Computed values

Crystal; Space group; Functional; Result
Am2TaVO6; P21/c; r2SCAN+U; "number of electrons in occupied 6d states per Am atom 1.0; Am 6d-band center vs. EF (occupied states) -5.69 eV; number of electrons in occupied 5f states per Am atom 6.6; Am 5f-band center vs. EF (occupied states) -0.66 eV; number of electrons in occupied 5d states per Ta atom 2.4; Ta 5d-band center vs. EF (occupied states) -6.59 eV"
orthorhombic Ba3In6Sn5; Pmmn, #59; DFT (r2SCAN); "number of electrons in occupied 5s states per Sn atom 1.5; Sn 5s-band center vs. EF (occupied states) -7.31 eV; number of electrons in occupied 5p states per Sn atom 2.9; Sn 5p-band center vs. EF (occupied states) -2.75 eV"
monoclinic C14H11NO; P2_1, #4; r2SCAN+rVV10; bulk modulus B0 12 GPa
orthorhombic C4H4AgF4N2NbO; Cmce, #64; r2SCAN + SOC; "valence-band spin-splitting energy 0.00 meV; spin-splitting parameter α of the valence band 0.00 eV Å; spin splitting of the conduction band 0.00 meV; conduction band spin splitting parameter αc 0.00 eV Å"
rhombohedral Mn3Sn2V(PO4)6; R3, #146; r2SCAN+U shifted to the HSE06 gap; "theoretical absorption threshold measured from the band-gap energy 0.01 eV; threshold energy for direct absorption of 10 per micrometer 2.33 eV; direct-transition absorption coefficient α(589 nm) 0.00 per μm; photovoltaic efficiency limit of a 0.5 μm film from direct optical transitions 16.1 %"
Fr2AmTe3O12; R-3m; DFT (r2SCAN); magnetic moment 0.00 μ_B/atom
tetragonal CaPt4Ga2; P4_2/mnm, #136; DFT (r2SCAN); mean atomic volume 17.2 Å^3/atom
Ge3SbSe6; P21/m; r2SCAN+rVV10; N(EF) 0.18 per eV per atom